[r2SCAN] SrZrGeO₅ in C2/c, No. 15, at a temperature of 300 K: frequency below which heat is carried in 100 nm grains (50%) = 117 cm-1, frequency below which heat is carried in 100 nm grains (90%) = 554 cm-1
[r2SCAN] LaCuO3 in Pbcm, at 600 K: frequency below which heat is carried in 100 nm grains (50%) = 72 cm-1, frequency below which heat is carried in 100 nm grains (90%) = 255 cm-1
[r2SCAN] La3FeGaS7 in P63, at 300 K: frequency below which heat is carried in 100 nm grains (50%) = 39 cm-1, frequency below which heat is carried in 100 nm grains (90%) = 132 cm-1
[r2SCAN] Sm2OS2 in P21/c, at 600 K: frequency below which heat is carried in 100 nm grains (50%) = 53 cm-1, frequency below which heat is carried in 100 nm grains (90%) = 156 cm-1
[r2SCAN] Al₂MoO₆ in P4₂/mnm, No. 136, at a temperature of 600 K: frequency below which heat is carried in 100 nm grains (50%) = 130 cm-1, frequency below which heat is carried in 100 nm grains (90%) = 356 cm-1
[r2SCAN+U] BiNiSbO₆ in P4₂nm, No. 102, at a temperature of 300 K: frequency below which heat is carried in 100 nm grains (50%) = 90 cm-1, frequency below which heat is carried in 100 nm grains (90%) = 219 cm-1
[r2SCAN] BaSrMg₂Si₂ in P4mm, No. 99, at a temperature of 300 K: frequency below which heat is carried in 100 nm grains (50%) = 57 cm-1, frequency below which heat is carried in 100 nm grains (90%) = 186 cm-1
[r2SCAN] Cu₂ZnSiSeS₃ in Cm, No. 8, at a temperature of 600 K: frequency below which heat is carried in 100 nm grains (50%) = 47 cm-1, frequency below which heat is carried in 100 nm grains (90%) = 87 cm-1
[r2SCAN+U] ZnNiScO4 in C2/c, at 600 K: frequency below which heat is carried in 100 nm grains (50%) = 88 cm-1, frequency below which heat is carried in 100 nm grains (90%) = 243 cm-1
[r2SCAN+rVV10] MgAl₂Te₂Se₂ in P1, No. 1, at a temperature of 600 K: frequency below which heat is carried in 100 nm grains (50%) = 44 cm-1, frequency below which heat is carried in 100 nm grains (90%) = 97 cm-1
[r2SCAN] Be₂Si₂As₃P in C2, No. 5, at a temperature of 600 K: frequency below which heat is carried in 100 nm grains (50%) = 101 cm-1, frequency below which heat is carried in 100 nm grains (90%) = 170 cm-1
[r2SCAN+U] Mn2GeO4 in Pnma, at 600 K: frequency below which heat is carried in 100 nm grains (50%) = 69 cm-1, frequency below which heat is carried in 100 nm grains (90%) = 201 cm-1
[r2SCAN] Sr₂CaO₃ in P3̄m1, No. 164, at a temperature of 300 K: frequency below which heat is carried in 100 nm grains (50%) = 103 cm-1, frequency below which heat is carried in 100 nm grains (90%) = 256 cm-1
[r2SCAN] MgSiO₃ post-perovskite in Cmcm, No. 63, at a temperature of 300 K: frequency below which heat is carried in 100 nm grains (50%) = 251 cm-1, frequency below which heat is carried in 100 nm grains (90%) = 533 cm-1
[r2SCAN+U] 6H hexagonal perovskite Ba₃Cr₂MoO₉, at a temperature of 600 K: frequency below which heat is carried in 100 nm grains (50%) = 73 cm-1, frequency below which heat is carried in 100 nm grains (90%) = 280 cm-1
[r2SCAN] CrSbSe in P2₁3, No. 198, at a temperature of 300 K: frequency below which heat is carried in 100 nm grains (50%) = 65 cm-1, frequency below which heat is carried in 100 nm grains (90%) = 101 cm-1